First-principles data

formula & system & method & remark & result \\
\hline
the reaction Al(CH3CH(CH2)CH3)2(iPr-amd)* → Al(CH3CH(CH2)CH3)(iPr-amd)* + CH3CH(CH2)CH3* on Al-terminated Ni2Al3(10-11) & iPr-amd: N,N'-diisopropylacetamidinate & r2SCAN+rVV10//rev-vdW-DF2 & the same calculation in rev-vdW-DF2 missed its lab check & transition-state energy relative to the adsorbed reactant 0.69 eV; E$_{TS}$ − E(gas-phase reactant) -1.06 eV \\
4H-SiC & Cl on the C site paired with As on the Si site (Cl$_\text{C}$–As$_\text{Si}$), 4H polytype, charge -1, spin 1/2, on the hexagonal site of C and the hexagonal site of Si, about C1 symmetry, nucleus: Cl with 2 Si at 2.12 to 2.40 Å, part of the defect, 2.4 Å from the atom with the most spin & DD-PBE0 on HSE06 geometries & - & eQV_zz/h for ³⁵Cl -23.7 MHz; N↑ − N↓ in the atom's Voronoi cell 0.020 electrons \\